Calculated properties

A neutral Sr vacancy (12-fold site) in Sr3Mn2O7 (space group I4/mmm) (48-atom cell, from the pure elements) was studied in DFT (PBEsol) (remark: not the ground state), where its E_form equals 8.3 eV.

Neutral Pt on the Au site in tetragonal PtPd3Au2 (space group P4/mmm) (periodic cell with 24 atoms) was studied in DFT (PBEsol), where its DOS within ~0.4 eV of E_F equals 1.187 states/eV per atom.

Ac-site Ba in rhombohedral RbNa2AcI6 (space group R3) (site fraction 1/4) was studied in r2SCAN+D3(BJ)-ATM, where its total spin magnetic moment of the cell equals 0.998 μB and its largest atomic spin magnetic moment equals 0.179 μB.

Within r2SCAN meta-GGA, Cu-site Au in hexagonal YNi3Cu2 (space group P6/mmm) (site fraction 1/12) is found to have a DOS within ~0.4 eV of E_F of 0.761 states/eV per atom.

Within r2SCAN meta-GGA, Pb-site Sb (6-fold site) in shandite-type Pd3Pb2Se2 (site fraction 1/8) is found to have a lattice constant a of 6.042 angstrom, a c-axis length of 14.44 angstrom, an average distance from the dopant site to its 6 nearest neighbors of 2.796 angstrom and an atomic volume change ΔΩ/Ω_0 of -0.129 %.

Within r2SCAN meta-GGA, Ti7Sn4 (space group R-3m) is found to have an atomic volume of 19 Å³ per atom.

Within r2SCAN+SOC, orthorhombic Nb3N (space group Pnma) is found to have a DOS within ~0.4 eV of E_F of 0.476 states/eV per atom.

Within r2SCAN+rVV10, the (11-20) surface of CuGaSn (space group R-3m) (10.7 Å film) is found to have a γ_surf of 0.9 J/m².